Ca2MgNi3N3 (P42/mmc)
functional: r²SCAN
remark: the magnetic order is undecided
net moment: 0.2 μB per atom

ordered Mg$_{0.2}$Cd$_{0.8}$Se (No. 82)
functional: r2SCAN+rVV10
calculated Kane energy of the transition across the least direct gap: 10.06 eV
calculated height of the onset of absorption above the band gap: 0.04 eV

ZrIn$_{2}$Cl$_{6}$ (No. 225)
functional: HSE06
calculated least direct gap: 3.86 eV

o-RuMoP
functional: r²SCAN
net moment: 0.0 μB per atom

Na2CoH5 (P4/mmm)
functional: r²SCAN
net moment: 0.0 μB per atom

ordered Ga$_{0.5}$Al$_{0.5}$Cl$_{2}$ (No. 121)
functional: the Bethe-Salpeter equation (on r2SCAN's bands)
binding energy of the lowest singlet exciton by the Bethe-Salpeter equation: 0.956 eV
height of the first bright exciton above the lowest singlet: 0.000 meV
total oscillator strength of the first bright exciton: 7.46 per nm³
best-polarised oscillator strength of the first bright exciton: 11.2 per nm³
height of the lowest singlet exciton above the lowest triplet: 1162.5 meV

Pb2GeS4 (C2/c)
functional: r²SCAN
density: 4.99 g/cm³
energy above competing phases: 79 meV/atom
cohesive energy: 3.56 eV/atom

BiSrNa (No. 194)
functional: r2SCAN+rVV10
density: 5.36 g/cm³
energy above competing phases: 70 meV/atom
cohesive energy: 2.72 eV/atom
states at Fermi level: 0.01 per eV per atom

AlNaCs$_{2}$Cl$_{6}$ (No. 225)
functional: time-dependent LDA
main peak of electron energy loss by TDDFT: 21.6 eV

Na2LiRhSn4 (P4/mmm)
functional: r2SCAN+rVV10
energy of formation: -0.3 eV per atom

IrSbS (No. 14)
functional: HSE06
calculated least direct gap: 1.83 eV

CdPdLa (No. 189)
functional: r²SCAN
density: 8.28 g/cm³
energy above competing phases: -2 meV/atom
cohesive energy: 3.76 eV/atom
states at Fermi level: 0.70 per eV per atom